First-principles data

According to r2SCAN on r2SCAN+rVV10 geometries, a surface P atom (bonded to 3 In, and to In of the adsorbate; 0.1 Å below the adsorbate-free surface's top heavy atom) beside reacted InMe3 (split into C2H6In (on In and P) and CH3 (on P)) on clean InP(110) surface (coverage 0.68 per nm²) (remark: other products may be lower) has a Bader charge of P (ground state) of -0.92 e and a Bader charge of P (with the core hole, counting its charge) of -0.93 e.
According to r2SCAN meta-GGA, (111) cleavage through a layer of substitutional P on Si sites in Si in #227 (3.9 P per nm² or 1 per 2 primitive cells of the plane, neutral cell, cut between atomic planes 2.36 Å apart, with P in the crystal before cleaving) has a Bader charge of P of -1.46 e and a shortest P-Si distance of 2.312 Å.
According to r2SCAN meta-GGA, the magnesium-phosphorus pair (Mg_{Si}–P_{C}) in 4H-SiC (4H polytype, charge -1, on the C site with 4 Si at 1.89 Å and the Si site with 4 C at 1.88 to 1.89 Å, atom: P with 3 Si at 2.12 to 2.13 Å and 1 Mg at 2.32 Å, part of the defect) has a Bader charge of P (ground state) of -1.98 e.
According to r2SCAN meta-GGA, Mg on Ga's site next to O on P's site in zinc-blende GaP in F-43m (charge 0, atom: P with 3 Ga at 2.32 to 2.35 Å and 1 Mg at 2.52 Å, 2.5 Å from the defect) has a Bader charge of P (ground state) of -1.02 e and a change in the Bader charge of P (from the perfect crystal) of -0.22 e.
According to r2SCAN meta-GGA, an excess P atom in non-crystalline NbN (relaxed from the largest voids, mean over sites) (remark: a learned potential made the glass) has a Bader charge of P (at rest) of -0.56 e, a Bader volume of P (at rest) of 17.0 Å³, a magnetic moment of P (at rest) of 0 μB and a distance from P to its nearest atom (at rest) of 2.10 Å.
According to r2SCAN meta-GGA, P trapped at a vacancy of Ti in TiSi in Pnma (P next to 2 Si and 6 Ti, one Si atom moved from its own site to a site of Ti) has a Bader charge of P of -1.70 e and a Bader volume of P of 19.7 Å³.